At the r2SCAN+rVV10//rev-vdW-DF2 level, the reaction Ir(EtCp)(chd)* + O* → Ir(cyclo[CH2CHCHCHCHCH])(EtCp)* + OH* on Ir(111) precovered with 5.0 O per nm² (1.61 nm² cell, chd: 1,3-cyclohexadiene) (remark: the same calculation in rev-vdW-DF2 missed its lab check on clean surfaces' barriers; the clean surface's cell may differ in width) shows a coverage-induced shift of the transition-state energy from its clean-surface value, both relative to the gas phase of 0.12 eV.

According to HSE, the (C(N)–Ge(Al)) defect complex in wurtzite aluminum nitride (charge +1, spin 1/2, about Cs symmetry, nucleus: Ge with 3 N at 1.88 to 1.89 Å and 1 C at 1.89 Å, part of the defect, 1.89 Å from the atom with the most spin) (remark: the isotropic part lacks core polarization) has a smallest-magnitude principal value of the ⁷³Ge hyperfine tensor of 15.9 MHz, a ⁷³Ge hyperfine principal value A2 (ordered by magnitude) of 16.1 MHz and a ⁷³Ge principal hyperfine coupling constant (largest in magnitude) of 17.1 MHz.

At the rev-vdW-DF2 level, C2 on the (321) surface of molybdenum precovered with 18.9 oxygen atoms per nm² (supercell area of 1.11 nm²) (remark: the surface itself rearranges; the layer rearranges into a higher form than its reference, and a lower one may exist; an adsorbed state may be short-lived; the layer has a lower arrangement that the search missed; may include a further rebuilding of the surface) shows a closest C(ads)–Mo(surf) contact of 2.04 Å and a C–C bond length in the adsorbate of 1.34 Å.

According to rev-vdW-DF2, the band of the Ti-O stretch of OH bonded to Ti (mixed with the bend of OH bonded to Ti; torsion of OH bonded to Ti; the higher in wavenumber of 2 such; 4 modes per cell) on hydroxylated anatase TiO2(001), with 4.7 terminal OH per nm² (1.3 nm² cell) (remark: the real surface's full reconstruction is left out) has an avg. bond length (stretching bonds) of 1.779 Å.

At the r²SCAN level, molybdenum phosphide (P6̄m2) (WC-type, (101̄0)[1̄21̄0] shear, other stress components relaxed) shows a strain normal to the shear plane at 1.4% shear strain of 0.0 %, a strain normal to the shear plane at 3.5% shear strain of 0.1 %, a strain normal to the shear plane at 7% shear strain of 0.4 %, a strain normal to the shear plane at 10.5% shear strain of 0.9 %, a strain normal to the shear plane at 14% shear strain of 1.6 % and a strain normal to the shear plane at 17.5% shear strain of 2.3 %.

According to PBEsol on HSE06 geometries, La on Hf's site next to a vacancy of O in HfZrO4 (Pc) (polar orthorhombic phase, Hf and Zr in alternate (001) planes, charge 0, spin 1/2, on the O site with 2 Hf and 1 Zr at a mean 2.11 Å, about C1 symmetry, nucleus: Zr with 7 O at 2.04 to 2.27 Å, 3.53 Å from the atom with the most spin) (remark: the isotropic part lacks core polarization) has an axial hyperfine parameter b of ⁹¹Zr (defined by A∥ = a + 2b) of -0.68 MHz.

At the HSE level, Na on Si's site in diamond cubic Si (Fd-3m) (remark: a charge may not be stable) shows a double donor level (+2/+1) above Ev of 0.17 eV and a double donor level (+2/+1) below Ec of 0.97 eV.

According to rev-vdW-DF2, gaseous Ti(C5H4tBu)(C5H7N2)Cl2 (C5H7N2 has SMILES Cc1cc(C)[n-]n1) (derived from the crystal (space group P1̄, 2 formula units per primitive cell)) has an electric dipole moment of 5.40 D, a lowest harmonic vibrational frequency of 16 cm-1, an average Ti-Cl bond distance of 2.272 Å, an average Ti-N bond distance of 2.037 Å and an average Ti-C bond distance of 2.380 Å.

According to PBEsol on rescaled r2SCAN geometries, a self-supporting film (orientation (100), thickness 0.51 nm) of ScAl (Pm3̄m) (3-atomic-layer slab, Al termination on both surfaces, 300 K, current ∥ [011]) (remark: not checked against measurements) has a Sharvin conductance per width GSh/W at a Fermi-level offset of -0.2 eV of 6.89 G₀/nm, a Sharvin conductance per width GSh/W at a Fermi-level offset of -0.1 eV of 6.16 G₀/nm, a Sharvin conductance per width GSh/W at a Fermi-level offset of +0.1 eV of 4.28 G₀/nm and a Sharvin conductance per width GSh/W at a Fermi-level offset of +0.2 eV of 3.80 G₀/nm.

At the HSE06 on r2SCAN geometries level, a Zn atom (bonded to 4 O; 3.96 Å from the defect) at an O vacancy (charge +2; the missing O was bonded to 1 In and 3 Zn; nearest metals Zn at 1.8 Å, Zn at 2.0 Å, Zn at 2.2 Å, In at 2.4 Å and Ga at 3.5 Å) in amorphous indium gallium zinc oxide with an atomic ratio of In:Ga:Zn = 1:1:4 (remark: such values missed their lab check; a learned potential made the glass) shows a ⁶⁷Zn quadrupole coupling constant (C_Q) of -18.6 MHz.

According to HSE, the Si_2O≡Si• dangling bond with added SH, near the Al₂O₃/Si(001) interface (depth 0.6 Å in the Si, lower (001) face against Al₂O₃, interface 2) (remark: one site in one model; the site was built around H, so may be tight; a lower structure may be missing; the passivant also bonds to other atoms; not checked against measurements) has a passivation reaction energy (negative if exothermic) exchanging atoms with orthorhombic S8 and H2 molecules (Fermi level at mid-gap of Si) of -2.04 eV and a passivation reaction energy ΔEr (products minus reactants, H₂S source, 1/2 H₂ by-product, EF at mid-gap of Si) of -1.61 eV.

At the r2SCAN on HSE06 geometries level, Hf(Ge) in quartz-type germania (charge +1, spin 1/2, about C1 symmetry, nucleus: Ge with 4 O at 1.72 to 1.74 Å, 4.33 Å from the atom with the most spin) (remark: the sign means little, as η is near 1) shows an e²qQ/h of ⁷³Ge of -9.84 MHz.

According to r2SCAN+rVV10, Sr/Nb-codoped ZrO₂ in the antipolar Pbca phase, 6.25 cation% Sr and 12.5 cation% Nb (zero stress, one Zr₂₆Nb₄Sr₂O₆₄ special quasirandom structure (SQS)) (remark: not checked against measurements) has a ΔE relative to the polar Pca2_1 phase of -11.2 meV per formula unit.

According to HSE, Ir(Zr) in baddeleyite (zirconium dioxide) (charge 0, spin 1/2, about C1 symmetry, nucleus: O with 1 Ir at 2.07 Å and 3 Zr at 2.19 to 2.32 Å, 2.07 Å from the atom with the most spin) has a smallest-magnitude principal value of the ¹⁷O hyperfine tensor of -1.11 MHz, an intermediate-magnitude principal value of the ¹⁷O hyperfine tensor of -3.31 MHz, an oxygen-17 hyperfine interaction tensor eigenvalue farthest from zero of -27.9 MHz and an A_iso^core(¹⁷O) of 5.43 MHz.

At the HSE06-D3(BJ)//r2SCAN+rVV10 level, the ligand transfer F* + Hacac → acac* + HF, which hands acac to a top Li atom (originally bonded to 5 F) on LiF(100) surface (1.18 nm² supercell) (remark: not checked against measurements; other bonds change too; the ligand ends on another atom) shows a reaction energy from the separated reactants to the separated products of 0.81 eV.

According to LAK ΔSCF on r2SCAN geometries, an O atom (neighbours Zn at 1.97 Å (which has 4 O), Zn at 1.97 Å (5 O), Zn at 1.98 Å (4 O), Zn at 2.05 Å (5 O); 2.53 Å from the defect) at interstitial H (charge -1; as H on metal; nearest metals Zn at 1.6 Å, Zn at 1.7 Å, Zn at 2.7 Å, Zn at 2.9 Å and Zn at 3.0 Å) in non-crystalline Ga-Zn oxide of metal composition Ga:Zn = 1:5 (remark: not checked against measurements; a learned potential made the glass; usually not the lowest form at this charge; includes a lasting rearrangement of the glass; without the cell's charged background, about 0.2 eV higher per unit of positive charge) has a ΔBE(O 1s) relative to the O mean in the defect-free film of -1.01 eV.

According to HSE06 on r2SCAN geometries, an O atom (bonded to 4 In; 3.60 Å from the defect) at interstitial H (charge +1; as a hydroxyl; nearest metals In at 2.6 Å, In at 2.8 Å, In at 2.8 Å, Ga at 3.3 Å and In at 3.6 Å) in amorphous In-Ga oxide (In:Ga = 2:1) (remark: such values missed their lab check; a learned potential made the glass) has an oxygen-17 quadrupolar coupling C_Q of 3.00 MHz.

At the BEEF-vdW on rev-vdW-DF2 geometries level, an ordered monolayer of the carboxylic acid C11H5F17O2 (R-COOH → RCOO* + ½ H2, R = 1H,1H,2H,2H-perfluorodecyl) on bare Re(0001) (2.54 molecules per nm², 1 per cell) (remark: this kind of calculation missed its lab check; such changes were mostly too negative) shows an overlayer-induced change in work function ΔW of 0.21 eV.

At the GGA-PBEsol level, Pca2_1 ZrO₂:(La,Sc) with 6.25% La and 6.25% Sc on the cation sublattice and 3.12% charge-compensating V_O on the O sublattice (cell relaxed to zero stress, single Zr₂₈La₂Sc₂O₆₂ SQS, all units switched together through Pbcm, oxygen penetrating the cation planes) (remark: the same calculation in r2SCAN+rVV10 missed its lab check; a more distorted form of the stress-free polar phase is lower; real films switch at far lower fields) shows an intrinsic coercive field from the maximum slope of the switching path, forward of 15.7 MV/cm and an intrinsic coercive field for backward switching, from the steepest slope of the energy path of 19.8 MV/cm.

At the r2SCAN+rVV10//rev-vdW-DF2 level, the elementary step Al(CH₃)₃* → Al(CH₃)₂* + CH₃* on the Ru(0001) surface precovered by acetylacetonate (2.5 per nm²) (1.59 nm² cell, acac: acetylacetonate) (remark: the same calculation in rev-vdW-DF2 missed its lab check on clean surfaces' barriers; the barrier may be too low, as DFT didn't follow the whole path; any barrier to entering the layer is left out; the saddle is mainly another motion than the bond's breaking) shows an ETS relative to the gas-phase reactant of -0.99 eV.

According to r²SCAN, Br-substituted cubic ZnS (F-43m) ([Br] = 4.0×10²⁰ cm⁻³, 1.56% of S sites) (non-SOC calculation, ordered array of neutral impurities, host at its undoped r2SCAN lattice constants) (remark: not checked against measurements) has a Fermi-surface band velocity as a fraction of the undoped band's, corrected for folding by the dopant superlattice of 0.99, an unfolded spectral weight at the Fermi level of 98 %, a Br character of the band at the Fermi surface of 1.0 % and a projected weight of the undoped band on the atom to be replaced, at the Fermi surface of 0.9 %.

According to LAK on r2SCAN geometries, a Ga atom (bonded to 5 O; 3.65 Å from the defect) at an O vacancy holding two H (charge 0; as two H on metals; the missing O was bonded to 2 In and 1 Zn; nearest metals Zn at 2.0 Å, In at 2.1 Å, Zn at 2.9 Å, In at 3.1 Å and Zn at 3.4 Å) in amorphous indium gallium zinc oxide with an atomic ratio of In:Ga:Zn = 2:1:2 (remark: such values missed their lab check; a learned potential made the glass; includes a lasting rearrangement of the glass) has a C_Q(⁷¹Ga) of -14.2 MHz.

According to RPBE//rev-vdW-DF2, the reaction Pt(CH2)(CH3)(cod)* → Pt(CH3)(cod)* + CH2* on Pt(111) (cod: 1,5-cyclooctadiene) (remark: this method puts whole depositions too far uphill; an adsorbate's ring lies on the surface, and has nearly left its metal) has a ΔrE for separately adsorbed species of -0.63 eV.

According to RPBE, diffusion of the interstitial C along the coincidence interface of Al3Sc(111) with N-terminated TiN(111) (1:4 supercell match, relative rotation 0°, with the strain (-3.4% and -3.4%) applied to TiN) (remark: the same calculation in r2SCAN missed its lab check; an idealized interface) has a segregation energy relative to the same defect in bulk Al₃Sc (negative = favourable) of -0.10 eV.

According to optB88-vdW on rev-vdW-DF2 geometries, an ordered monolayer of the amine C6H7N (R-NH2 → RNH2*, R = phenyl) on bare (110)-oriented NiAl surface (3.46 molecules/nm², 2 per cell) (remark: not checked against measurements; noisy by about 0.05 eV) has a work function Φ of the uncoated substrate of 4.89 eV.

At the r²SCAN level, the (C(O)–Si(Ga)) defect complex in β-gallium(III) oxide (charge -1, at a 4-fold site of O and a 4-fold site of Ga, Cs symmetry, atom: the defect's Si, with 3 O and 1 C as neighbours) shows an on-site force constant along the stiffest axis (all other atoms fixed) of 38.4 eV/Å², a self-force constant along the middle principal axis with the rest of the lattice frozen of 35.1 eV/Å² and an on-site force constant along the softest direction (all other atoms fixed) of 30.4 eV/Å².

At the RPBE on rescaled r2SCAN geometries level, B trapped at a vacancy of Ta in Ta2AlC (P63/mmc) (B next to 2 Al and 4 Ta, one Al atom moved from its own site to a site of Ta) (remark: not checked against measurements; the lowest interstitial has a host atom off its site, which may take a high barrier to reach; in the undisturbed crystal it would dissolve less, bind to vacancies more strongly and perhaps move faster; a site further from the vacancy may bind it more) shows a vacancy trapping energy of interstitial boron neglecting zero-point energy (positive when trapping is favorable) of -0.08 eV and a trapping energy of interstitial boron at the vacancy (positive if trapping is favourable, including r2SCAN zero-point energy) of 0.00 eV.

According to PBEsol on HSE06 geometries, the (Zr(Hf)–Nᵢ) defect complex in baddeleyite-type hafnia (defect charge 0, electron spin 1/2, point symmetry ~C1) (remark: this charge is never the stable one) has a total net spin on hafnium atoms of 0.00 electrons, a total net spin on nitrogen atoms of 0.62 electrons, a total net spin on oxygen atoms of 0.37 electrons and a total net spin on zirconium atoms of 0.01 electrons.

According to BEEF-vdW on rev-vdW-DF2 geometries, an ordered monolayer of the carboxylic acid C12H25NO2 (R-COOH → RCOO* + ½ H2, R = 11-aminoundecyl) on (110) face of bare tungsten (4.72 molecules/nm², 1 per cell) (remark: not checked against measurements; a carboxylate has bent over, and binds through its carbon too) has a reaction energy per molecule relative to the uncoated surface and gas-phase molecules (negative = favorable) of -2.39 eV.

According to PBE0-D3(BJ)//ωB97X-D3(BJ), gaseous NbF4(NHtBu) (name: (tert-butylamido)tetrafluoroniobium) (remark: not checked against measurements) has a vertical ionization potential of 9.91 eV, a vertical electron affinity of 1.07 eV, an adiabatic electron affinity Eea of 1.61 eV and an anion vertical detachment energy of 2.16 eV.

At the binary-encounter-Bethe (BEB) theory on G0W0 levels//ωB97X-D3(BJ) level, gaseous ZrCl4(thf) (name: tetrachloro(tetrahydrofuran)zirconium) (remark: not checked against measurements) shows a σ_max (total electron-impact ionization) of 30.1 Å² and an electron energy at the ionization cross section maximum of 72 eV.

According to r2SCAN on r2SCAN+rVV10 geometries, a surface Ga atom (bonded to 3 N, and to N of the adsorbate; level with the adsorbate-free surface's top heavy atom) beside reacted SiH3(NiPr2) (split into C6H16NSi (on Ga and N) and H (on Ga)) on GaN(101̄0) (clean surface) (surface coverage 1.01 nm⁻²) (remark: other products may be lower) has a net Bader charge of the gallium atom in the ground state of 1.58 e and a Q_Bader of Ga (final state, incl. core-hole charge) of 1.86 e.